First-principles data

Sb2(SO4)3 (space group P21/c), Cl on the O site (Cl(O)), Wyck. 4e, frac. coords [0.09, 0.55, 0.24]
functional: HSE
(+1/-1) charge transition level above the VBM: 2.77 eV
(+1/-1) charge transition level below the CBM: 2.81 eV

ceria (CeO2) (space group Fm-3m), O vacancy
functional: r2SCAN with HSE06 band edges
remark: further charges may be stable
(+2/+1) charge transition level above the VBM: 2.98 eV
(+2/+1) charge transition level below the CBM: 0.53 eV

tetradymite Bi2Te2S, F on the S site (F(S))
functional: HSE
remark: further charges may be stable
(+1/0) charge transition level above the VBM: 0.78 eV
(+1/0) charge transition level below the CBM: 0.00 eV

In3AlSb4 (space group P-43m), Sb on In's site
functional: HSE
remark: further charges may be stable
(+2/+1) charge transition level above the VBM: 0.43 eV
(+2/+1) charge transition level below the CBM: 0.40 eV
(+1/0) charge transition level above the VBM: 0.75 eV
(+1/0) charge transition level below the CBM: 0.09 eV

Cu3TaTe4 (space group P-43m), interstitial Cu
functional: r2SCAN+rVV10 with HSE06 band edges
(+1/0) charge transition level above the VBM: 1.33 eV
(+1/0) charge transition level below the CBM: 0.38 eV

Zr3O3N2 (space group Cm), C on N's site, site 2a at 0.09 0 0.18
functional: r2SCAN with HSE06 band edges
remark: further charges may be stable
(+3/-1) charge transition level above the VBM: 1.60 eV
(+3/-1) charge transition level below the CBM: 2.28 eV

zinc-blende ZnTe, Al–N defect pair (Al(Zn)–N(Te))
functional: r²SCAN
remark: at or just beyond a band edge in HSE06
(0/-1) charge transition level above the VBM: 1.86 eV

HfZrO4 (space group P21), Y on the Zr site (Y(Zr))
functional: DD-RSH-CAM
remark: further charges may be stable
(+1/-1) charge transition level above the VBM: 1.48 eV
(+1/-1) charge transition level below the CBM: 5.26 eV